Computed values

According to PBEsol ΔSCF on HSE06 geometries, an In atom (bonded to 1 N at 2.12 Å and 5 O at 2.13 to 2.31 Å; bonded to the added N; 1.8 Å into the amorphous InGaZnO4 from the interface) at N on O's site with added H (charge 0; 0.6 Å into the amorphous InGaZnO4 from the interface) in a stack of a-SiO$_{2}$/a-InGaZnO$_{4}$ stack (model 2) (remark: atoms' shifts narrowly missed their lab check; one small model of the interface) has an indium 3d binding energy minus its average over the interior of the amorphous InGaZnO$_{4}$ lacking the defect of -0.02 eV, an initial-state (IS) core-level shift ΔE$_{IS}$ of In 3d, with the mean binding energy inside the defect-free amorphous InGaZnO$_{4}$ taken as zero of -0.11 eV and a final-state relaxation component of the indium 3d photoemission shift from the average line inside the amorphous InGaZnO$_{4}$ before the defect is introduced of 0.09 eV. At the r2SCAN + one-dimensional multiphonon theory with HSE06 coupling level, Sn on Hf's site next to a vacancy of O in monoclinic HfO2 (P21/c) (on the O site with 3 Hf neighbours at a mean 2.08 Å, net spin 0 μB at charge +2 and 1 μB at charge +1, in a metastable form at charge +2) (remark: one charge is never the lowest (negative U); other routes probably dominate; depends on where the coupling is taken; such values missed their lab check badly, and real capture can be far faster) shows a direct multiphonon-emission cross section for conduction-band electron capture at room temperature, q = +2 of 3.5e-17 cm².